DFT results

When F in hcp Ru at the symmetric tilt grain boundary with boundary plane (11-24) and rotation axis [1-100] (Ru-site substitution at the loosest site, GB area per solute 0.65 nm²) is calculated with r²SCAN (remark: this method missed its lab check; the solute relaxes over 1 Å off that site), the segregation energy relative to a substitutional site in bulk Ru (negative = favorable segregation) is -1.45 eV.